Simulation summary

Th$_{5}$Pt$_{2}$In$_{4}$ (Pbam), (100)-oriented surface
functional: DFT-r2SCAN
work function φ: 3.34 eV

SrYCu$_{4}$ (C2/m), (001)-oriented surface
functional: DFT-r2SCAN
work function φ: 2.30 eV

Pt$_{2}$In$_{3}$ (P$\bar{3}$m1), (11$\bar{2}$0)-oriented surface
functional: DFT-r2SCAN
work function φ: 4.57 eV

Hf$_{4}$WC$_{5}$ (P6$_{3}$/mmc), (10$\bar{1}$2)-oriented surface
functional: DFT-r2SCAN
work function φ: 3.61 eV

Tl5Bi3O (I4/mcm), (110) surface
functional: r2SCAN+rVV10
work function φ: 3.73 eV

Lu$_{2}$Co$_{3}$Ga (P6$_{3}$/mmc), (10$\bar{1}$0)-oriented surface
functional: DFT-r2SCAN
work function φ: 3.34 eV

CaNiGa$_{2}$ (Cmcm), (010)-oriented surface, spin-unpolarized
functional: DFT-r2SCAN
work function φ: 2.39 eV

RbNi$_{2}$P$_{4}$ (I4/mmm), (101)-oriented surface, spin-unpolarized
functional: DFT-PBEsol
work function φ: 2.96 eV

TiTa$_{2}$CN$_{2}$ (P6$_{3}$/mmc), (10$\bar{1}$0)-oriented surface
functional: DFT-r2SCAN
work function φ: 3.76 eV

Hf$_{3}$SnN$_{2}$ (P6$_{3}$/mmc), (10$\bar{1}$4)-oriented surface
functional: DFT-r2SCAN
work function φ: 3.77 eV

Ti$_{5}$Ga$_{2}$ (P2$_{1}$/m), (10$\bar{2}$)-oriented surface
functional: DFT-PBEsol
work function φ: 3.92 eV

Y$_{2}$Ru$_{2}$Sn (Immm), (011)-oriented surface
functional: DFT-r2SCAN
work function φ: 4.08 eV